Simulation summary

1. MgFeO3 (space group R-3): rev-vdW-DF2 (remark: doubtful: it includes the strain energy of another functional's geometry) ΔE$_{f}$ -2.03 eV/atom
2. La$_{2}$NP (space group #166): vdW-DF2 ΔE$_{f}$ -1.59 eV/atom
3. Ti$_{2}$VCN$_{2}$ (space group #5), chemically ordered, C2: GGA-PBE ΔE$_{f}$ -1.33 eV/atom
4. FeCoF$_{4}$ (space group #65): SCAN (remark: doubtful: it includes the strain energy of another functional's geometry) ΔE$_{f}$ -2.34 eV/atom
5. MgZnO2 (space group P3m1), P3m1 order with 33% unlike pairs: SevenNet-l3i5 (machine-learned potential) ΔE$_{f}$ -2.04 eV/atom
6. ZrSiO4 (space group P-3m1): SevenNet-0 (machine-learned potential) ΔE$_{f}$ -2.82 eV/atom [expt.: ZrSiO4 (phase not stated): formation enthalpy -2033 kJ/mol (298 K)]
7. WMo (space group #166): r²SCAN ΔE$_{f}$ 0.43 eV/atom
8. ZrHfN$_{2}$ (space group #187): GGA-PBEsol ΔE$_{f}$ -1.93 eV/atom
9. TiMoCo$_{6}$ (space group #187): SevenNet-l3i5 (machine-learned potential) ΔE$_{f}$ -0.20 eV/atom
10. Sr$_{3}$Hf$_{3}$Al$_{2}$C$_{2}$ (space group #115): PET-OMat-S (machine-learned potential) ΔE$_{f}$ 0.10 eV/atom
11. InAlPSb (space group #25): PET-MAD-S 1.6 (machine-learned potential) ΔE$_{f}$ -0.32 eV/atom
12. Cu$_{2}$CdPb (space group #225): GGA-PBEsol ΔE$_{f}$ 0.25 eV/atom